formula	space group	functional	mean electron effective mass [electron masses]
KTl5Cl6	C2/m	r²SCAN+rVV10	0.44
rubidium holmium protactinium selenide (Rb2Ho2PaSe6)	C2/m	r²SCAN+rVV10	2.10
LaUO2(CN2)	Cm	r2SCAN	1.90
low-temperature La2WO6	-	r2SCAN	12.00